DFT results

Crystal; Case; Functional; Remark; Result
the reaction SiH4* → SiH3* + H* on Rh(111) precovered with 11.9 F per nm²; 1.01 nm² cell; RPBE//rev-vdW-DF2; it may split as it lands; activation barrier from the adsorbed reactant 1.17 eV
elementary step Ir(acac)(CO)2* → Ir(CO)2* + acac* on Ir(111) predosed with Zn to 15.5 per nm²; 1.61 nm² cell, acac: acetylacetonate; optB88-vdW//rev-vdW-DF2; "the same calculation in rev-vdW-DF2 missed its lab check on clean surfaces' barriers; DFT didn't follow the whole path"; "activation barrier from the adsorbed reactant 0.81 eV; energy of the transition state relative to the gas-phase reactant -0.28 eV"
decomposition of surface-bound SiIOH to surface-bound OH and SiI on silicon-terminated tetragonal MoSi2(112); -; rev-vdW-DF2; this method missed its lab check; activation barrier from the adsorbed reactant 0.37 eV
CH3CH(CH3)OH* dissociation into CH3C(CH3)OH* + H* on the Ru(0001) surface at an acac coverage of 2.5 nm⁻²; 1.59 nm² cell, acac: acetylacetonate; rev-vdW-DF2; "this method missed its lab check on clean surfaces' barriers; the barrier may be too high, as the path starts above the reactants' lowest state"; "activation barrier from the adsorbed reactant 1.45 eV; energy of the transition state relative to the gas-phase reactant 0.58 eV"
CHOH_ads → HCO_ads + H_ads on aluminum-terminated NiAl(100); -; r2SCAN+rVV10//rev-vdW-DF2; the same calculation in rev-vdW-DF2 missed its lab check; activation barrier from the adsorbed reactant 0.60 eV
reaction Cu(P(CH3)3)(acac)* → Cu(CH3C(O)CHC(CH2)O)(P(CH3)3)* + H* on Al/Cu-terminated η2-CuAl(001) (axes b < c < a); acac: acetylacetonate; optB88-vdW//rev-vdW-DF2; the same calculation in rev-vdW-DF2 missed its lab check; "activation barrier from the adsorbed reactant 0.57 eV; energy of the transition state relative to the gas-phase reactant -2.91 eV"
CCCHCHCC(a) → CHCHCC(a) + C2(a), Ti5Si3(0001), Si/Ti termination; -; RPBE//rev-vdW-DF2; the program warned about an electronic state; activation barrier from the adsorbed reactant 1.21 eV
the reaction Ti(N(CH3)2)2Cl2* → Ti(N(CH3)2)2Cl* + Cl* on Al-terminated γ-TiAl(110) precovered with 17.5 Al per nm²; 1.37 nm² cell; RPBE//rev-vdW-DF2; the reactant is unbound in this method, so this means little; activation barrier from the adsorbed reactant 0.12 eV
cyclo[CH(O)CHCHCHCH]* → C5H5* + O* on the Pt(111) surface; -; r2SCAN+rVV10//rev-vdW-DF2; the same calculation in rev-vdW-DF2 missed its lab check; activation barrier from the adsorbed reactant 1.06 eV
the reaction MoH2Cp2* → MoH2(cyclo[CCHCHCHCH])(Cp)* + H* on Mo(321) precovered with 10.8 H per nm²; 1.67 nm² cell; rev-vdW-DF2; "this method missed its lab check on clean surfaces' barriers; an adsorbate's ring lies on the surface, and has nearly left its metal"; activation barrier from the adsorbed reactant 0.36 eV
SiCl2I* dissociation into SiClI* and Cl* on the Si-terminated C49-TiSi2(021) surface (a < c < b); -; RPBE//rev-vdW-DF2; "the surface itself rearranges; a bond is so stretched that an adsorbate may be little more than its pieces; further bonds break past the saddle"; activation barrier from the adsorbed reactant 0.07 eV
the reaction CH3CCH* → CH3CC* + H* on Al/Cu-terminated θ-CuAl2(101); -; optB88-vdW//rev-vdW-DF2; the same calculation in rev-vdW-DF2 missed its lab check; "activation barrier from the adsorbed reactant 1.74 eV; energy of the transition state relative to the gas-phase reactant -0.21 eV"